With r²SCAN, we obtain for tetragonal Ca₂Rh₄SnGe₃ in P4̄m2 a number of electrons in occupied 4s states per Ge atom of 1.5, a centroid of the occupied Ge 4s PDOS (E_F = 0) of -9.27 eV, a number of electrons in occupied 4p states per Ge atom of 2.9 and a centroid of the occupied Ge 4p PDOS (E_F = 0) of -3.62 eV.
With r²SCAN+rVV10, we obtain for triclinic C₁₁H₁₅N₃O₇ in P1̄ a number of electrons in occupied 2p states per C atom of 2.7, an occupied C 2p band center relative to the valence band maximum of -4.77 eV, a number of electrons in occupied 1s states per H atom of 0.6, an occupied H 1s band center relative to the valence band maximum of -5.08 eV, a number of electrons in occupied 2p states per O atom of 4.5 and an occupied O 2p band center relative to the valence band maximum of -3.34 eV.
With r²SCAN+rVV10, we obtain for orthorhombic KP₅ in Pmc2₁ a number of electrons in occupied 3p states per K atom of 6.0, an occupied K 3p band center relative to the valence band maximum of -13.69 eV, a number of electrons in occupied 3p states per P atom of 3.5 and an occupied P 3p band center relative to the valence band maximum of -3.47 eV.
With r²SCAN, we obtain for tetragonal RbBe₄P₃ in P4/mmm a number of electrons in occupied 4p states per Rb atom of 6.0, an occupied Rb 4p band center relative to the valence band maximum of -11.70 eV, a number of electrons in occupied 3p states per P atom of 3.8 and an occupied P 3p band center relative to the valence band maximum of -3.02 eV.
Calculations on SrMnIrP2 in I-4m2 with r²SCAN yield a number of electrons in occupied 3d states per Mn atom of 5.8, a centroid of the occupied Mn 3d PDOS (E_F = 0) of -2.57 eV, a number of electrons in occupied 5d states per Ir atom of 8.1, a centroid of the occupied Ir 5d PDOS (E_F = 0) of -3.80 eV, a number of electrons in occupied 3p states per P atom of 4.0 and a centroid of the occupied P 3p PDOS (E_F = 0) of -4.30 eV.
Calculations on monoclinic CH₃O₃PSn in P2₁/c with r²SCAN+rVV10 yield a number of electrons in occupied 5s states per Sn atom of 1.7, an occupied Sn 5s band center relative to the valence band maximum of -3.15 eV, a number of electrons in occupied 5p states per Sn atom of 1.1, an occupied Sn 5p band center relative to the valence band maximum of -2.81 eV, a number of electrons in occupied 1s states per H atom of 0.6 and an occupied H 1s band center relative to the valence band maximum of -4.70 eV.
Calculations on Dy2Se3 in Pnma with r²SCAN yield a number of electrons in occupied 5d states per Dy atom of 1.9, a number of electrons in occupied 4p states per Se atom of 4.7 and an occupied Se 4p band center relative to the valence band maximum of -2.44 eV.
Calculations on Ba2AuGa3Sn4 in P-4m2 with r²SCAN yield a number of electrons in occupied 4p states per Ga atom of 2.3, a centroid of the occupied Ga 4p PDOS (E_F = 0) of -3.62 eV, a number of electrons in occupied 5s states per Sn atom of 1.4, a centroid of the occupied Sn 5s PDOS (E_F = 0) of -7.39 eV, a number of electrons in occupied 5p states per Sn atom of 2.9 and a centroid of the occupied Sn 5p PDOS (E_F = 0) of -3.02 eV.
Calculations on orthorhombic ScFe₂GaC in Cmcm with r²SCAN yield a number of electrons in occupied 4p states per Ga atom of 2.6, a centroid of the occupied Ga 4p PDOS (E_F = 0) of -3.07 eV, a number of electrons in occupied 2p states per C atom of 3.4 and a centroid of the occupied C 2p PDOS (E_F = 0) of -3.58 eV.
Calculations on monoclinic Ce₄Ni₆Al₂₃ in C2/m with r²SCAN yield a number of electrons in occupied 5d states per Ce atom of 2.8, a centroid of the occupied Ce 5d PDOS (E_F = 0) of -2.54 eV, a number of electrons in occupied 4f states per Ce atom of 1.1, a centroid of the occupied Ce 4f PDOS (E_F = 0) of -0.42 eV, a number of electrons in occupied 3d states per Ni atom of 8.9 and a centroid of the occupied Ni 3d PDOS (E_F = 0) of -2.70 eV.
Calculations on tetragonal Rb₄TlF₅ in I4 with r²SCAN yield a number of electrons in occupied 4p states per Rb atom of 6.0, an occupied Rb 4p band center relative to the valence band maximum of -8.80 eV, a number of electrons in occupied 6s states per Tl atom of 1.8, an occupied Tl 6s band center relative to the valence band maximum of -2.67 eV, a number of electrons in occupied 6p states per Tl atom of 0.5 and an occupied Tl 6p band center relative to the valence band maximum of -2.47 eV.
Calculations on orthorhombic V₆MnGa₅ in Cmmm with r²SCAN yield a number of electrons in occupied 3d states per V atom of 4.0, a centroid of the occupied V 3d PDOS (E_F = 0) of -1.81 eV, a number of electrons in occupied 3d states per Mn atom of 5.7, a centroid of the occupied Mn 3d PDOS (E_F = 0) of -2.70 eV, a number of electrons in occupied 4s states per Ga atom of 1.1 and a centroid of the occupied Ga 4s PDOS (E_F = 0) of -7.39 eV.